Calculated properties

[HSE12s] Ge2PtRh (Pmn2_1, No. 31): DOS within ~0.4 eV of E_F = 0.150 states/eV per atom
[HSEsol] Al2AuLaPt, (100)-cut slab, ~9 Å thick, indexed on the ordered crystal's axes, outermost Al replaced by Ga: E_vac − E_F = 3.91 eV
[r²SCAN+SOC] Al4HfZr2C6 (R3m), neutral Hf vacancy, 52-atom cell: DOS within ~0.4 eV of E_F = 0.262 states/eV per atom
[GGA-PBEsol] Ca2Ge3Pd4Si (C222, No. 21): DOS within ~0.4 eV of E_F = 0.459 states/eV per atom
[GGA-PBEsol] (11-20) AgGaSc surface (P6_3/mmc, No. 194), slab thickness = 8.9 Å: DOS within ~0.2 eV of E_F = 0.760 states/eV per atom
[HSE] Hf3O12Sr4Zr (P-1, No. 2): calculated maximum gap around the Fermi energy = 5.672 eV, calculated gap between the highest occupied and lowest unoccupied levels = 5.672 eV
[r²SCAN+SOC] Ba3Ge2Zn4 (C2/m, No. 12), neutral interstitial B (B(i)), 27-atom supercell, referenced to the pure elements (remark: doubtful: it includes the strain energy of another functional's geometry): defect formation energy = 1.86 eV
[AM05] (11-20) CoNi4Pd surface (P3m1, No. 156), slab thickness = 3.8 Å: E_vac − E_F = 4.14 eV
[HSE06+D3(BJ)] Nb2S5Se3W2 (Pm, No. 6), Sb atom occupying a Se lattice site (Sb(Se)) (site 1 of 3), 1 of 6 replaced: DOS within ~0.4 eV of E_F = 0.330 states/eV per atom
[GGA-PBEsol] (11-20) La3P2 surface (R-3m, No. 166), slab thickness = 8.3 Å: DOS within ~0.2 eV of E_F = 1.016 states/eV per atom
[HSE06+D3] GaHgITe (P3m1, No. 156), two-dimensional crystal, 2-layer: energy of cleavage = 0.18 J/m^2
[SOGGA] Pd5SnTe2, sheet: E_vac − E_F = 4.28 eV